Simulation summary

## trimethylchlorosilane (TMCS) on a bare (110)-oriented NiAl substrate, coverage 1.08 per nm², intact
r2SCAN+rVV10 results
shortest adsorbate-surface Cl(ads)···Al(surf) contact (non-bonded): 3.19 angstrom
largest Δr(Si–Cl) upon adsorption: 0.023 angstrom